When rutile TiO2 with 4 Ta for Ti and 1 Ti vacancy in 12 formula units (lowest arrangement found, stress-free, space group Pm) is calculated with r2SCAN+rVV10 (remark: not checked against measurements; the rutile cell can't hold a distortion that may lower it), the effective coordination number (ECoN) of Ta is 5.6, the maximum deviation of tantalum from its ideal crystallographic position is 0.19 Å and the maximum deviation of oxygen from its ideal crystallographic position is 0.21 Å.

We ran r2SCAN+rVV10 on the reaction B-N + NH3 → B-NH2 + H-N of one molecule with one B-N bond in trigonally bonded (sp²) a-BN (one 1.51 Å bond screened for low saddle-point and product energies, nearest neighbours 3 N for the attacked B and 3 B for the leaving N, whose remaining bonds lie 105° and 135° from this one) (remark: the glass is a bond-switching model; the highest of 2 saddles) and found that its calculated Γ-point band gap of the cell at the transition state is 2.71 eV.

When the reaction N-H* + Hf(NO3)4 → N-Hf(NO3)3* + HNO3 at a full inhibitor layer of acetic acid (bound by AcOH + NH2* → C2H3O2* + NH3; 4.3 per nm²), less one molecule per cell, on a-Si3N4 slab terminated by NH2 (4.3 nm⁻²) and NH (4.3 nm⁻²) (10 Pa gas pressure, 1.16 nm² cell) is calculated with transition-state theory on rev-vdW-DF2//r2SCAN+rVV10 (remark: not checked against measurements; its edge-sharing tetrahedra may be unusually reactive; one patch of a glass that a learned potential made; the slab has a lower form; with estimated vibrations), the Ea(from adsorbed state, 250 °C) in the Arrhenius rate law is 1.26 eV, the log10 of the rate constant from the adsorbed state in s⁻¹ at 250 °C is 1.0, the log10 kr (reverse reaction, kr in s⁻¹) at 250 °C is 5.4, the Arrhenius activation energy for desorption of the gaseous product at 250 °C is 0.41 eV, the log10[k_des(product) (s⁻¹)] at 250 °C is 13.0 and the log10 of the reactive sticking probability at 250 °C is -9.4.

We ran transition-state theory on rev-vdW-DF2//r2SCAN+rVV10 on the reaction O-H* + WF6 → O-WF5* + HF at a full inhibitor layer of aniline (bound by aniline + OH* → C6H6N* + H2O; 4.5 per nm²), less one molecule per cell, on amorphous Al2O3 with 7.2×10¹⁴ OH/cm² (10 Pa gas pressure, 1.11 nm² cell) (remark: not checked against measurements; from a constrained structure, not a true saddle; one patch of a glass that a learned potential made; other bonds change too; the slab has a lower form; the true top may be higher; with estimated vibrations) and found that its log10 of the net rate per site in s⁻¹ at 250 °C, ignoring competing reactions is -12.2, its log10 of the net rate per site in s⁻¹ at 400 °C, ignoring competing reactions is -9.7 and its log10 of the net rate per site in s⁻¹ at 550 °C, ignoring competing reactions is -8.0.

We ran harmonic transition-state theory on rev-vdW-DF2 on the elementary step Ir(CH2CHCH2)(CO)* → Ir(CO)* + CH2CHCH2* on IrAl(110) with mixed Al/Ir termination (remark: this method missed its lab check on barriers) and found that its log10 of the forward rate coefficient in s⁻¹ at 200 °C is 0.2, its log10 of the forward rate coefficient in s⁻¹ at 300 °C is 2.3, its log10 of the forward rate coefficient in s⁻¹ at 400 °C is 3.8 and its log10 of the site-normalized backward rate constant in s⁻¹ at unit coverages, 300 °C is 5.9.

We ran PBE0-D3(BJ)//ωB97X-D3(BJ) on the unimolecular decomposition of AlBrI2(g) to AlBrI(g) and I(g) (remark: not checked against measurements) and found that its dissociation energy at 0 K is 3.31 eV.

When the F_O defect in a-In-Ga-Zn-O with a cation ratio of In:Ga:Zn = 3:1:1 (mean over sites, Fermi level at the conduction band minimum, against ½F2 and ½O2) is calculated with DD-PBE0 (remark: a learned potential made the glass; not checked against measurements; some sites trap no further electrons), the formation energy in charge state +1 is -0.98 eV.

When the gas-phase reaction CH3CHNCH3 → CH3CHNCH2 + H is calculated with a collision-limit estimate on ωB97M-V//PBE0-D3(BJ) with Lindemann falloff (remark: not checked against measurements), the lg(k_upper / s⁻¹) at 300 °C, 100 Pa of N2 is -16.7.